DFT results

α-ZrSi in Pnma by r2SCAN => calculated VBM–CBM gap 0.00 eV; vs lab value: band gap = 0 eV (B27, metallic, no gap)